Calculated properties

Compound & Space group & Case & Theory & Remark & Result \\
\hline
C & Fd-3m & F on C's site, neutral, 1 unpaired electron & PBEsol (partly with r²SCAN force constants) + T-matrix & not checked against measurements; leaves out scattering by the defect's spin or reorientation; from a small supercell, whose images affect the defect strongly & phonon-scattering resonance frequency f$_{res}$ 8.2 THz \\
wurtzite AlN co-doped with Mg (25% of cation sites) and Si (25% of cation sites) & - & fully relaxed Al$_{24}$Mg$_{12}$Si$_{12}$N$_{48}$ supercell, one special quasi-random structure & r²SCAN & the same calculation in r2SCAN+rVV10 missed its lab check & kt2 (electromechanical coupling) 6.7 % \\
Ru & P6$_3$/mmc & Ti-Ti pair (Ti on Ru's site), 96-site supercell, pair separation 2.81 Å, lattice-site separation 2.65 Å, 4 common host neighbors & RPBE on rescaled r²SCAN geometries & the same calculation in r2SCAN missed its lab check on indium's pairs in Cu and Ag & binding energy E$_b$ (positive values indicate an attractive interaction) -0.246 eV \\
polar orthorhombic (Pca21) Hf$_{0.5}$Zr$_{0.5}$O$_2$ with Mg on 3.12% of the cation sites and compensating vacancies on 1.56% of the O sites & - & (111) layer strained biaxially by -1%, random alloy modelled by a single Zr$_{16}$Hf$_{15}$MgO$_{63}$ SQS, no domain walls, long axis as 1 and polarization direction as 3, fluorite taken as the nonpolar reference & r²SCAN & not checked against measurements & piezoelectric tensor element e33 -1.36 C/m²; piezoelectric tensor element e31 -1.47 C/m²; piezoelectric tensor element e32 -1.58 C/m²; piezoelectric tensor element e15 -0.24 C/m²; piezoelectric tensor element e24 0.68 C/m² \\
H2S adsorbed on amorphous Al2O3 with 7.2 OH per nm² & - & coverage 0.90 per nm², intact & r²SCAN+rVV10 & one small patch, and a learned potential made the glass; the surface is metastable, as it has a lower form & adsorbate net charge from Bader analysis 0.00 e; VL shift upon adsorption 0.36 eV \\
gas-phase reaction Pt(dmp)2 → Pt(dmp) + dmp & - & dmp: 3-dimethylaminopropyl & CCSD(T)//PBE0-D3(BJ) & not checked against measurements & bond dissociation energy at 298 K (as an enthalpy) 434.5 kJ/mol \\
isolated neutral Cl–Ba atom pair & - & sign convention: + for a positive Ba end, state: lowest found & scalar-relativistic r²SCAN & - & dipole at 0.25 Å internuclear separation 0.17 D; dipole at 0.3 Å internuclear separation 1.07 D; dipole at 0.35 Å internuclear separation -0.03 D; dipole at 0.4 Å internuclear separation -3.02 D; dipole at 0.45 Å internuclear separation -4.75 D; dipole at 0.5 Å internuclear separation -4.16 D \\
α-cristobalite SiO$_2$(101) slab with a surface concentration of 4.9 F atoms per nm² & - & etch step F2(g) → 2 F (near the surface, with no covalent bond to it), with none of the surface's bonds parted, where F isn't free, but shares its unpaired electron with O, 2.0 Å away (the first reaction of F2 near the Si-O back bond of (*O)SiF3; once the site has reacted with 2 HF), 1.63 nm² surface cell & RPBE//r²SCAN+rVV10 & r2SCAN+rVV10 missed its lab check on barriers; a spin crossing wasn't calculated; another bond may react more easily; its electronic state is in doubt & activation energy E$_a$, referenced to the adsorbed state 1.25 eV; E$_{TS}$ relative to the separated reactants 1.45 eV; reverse activation energy 0.13 eV; overall barrier height, max(E$_j$ − E$_i$) for state j after state i 1.45 eV \\